Calculated properties

lone Zr in HfO2, 3.2 nm on 1.4 nm of SiO2 by DFT (PBEsol) -> equivalent oxide thickness 2.12 nm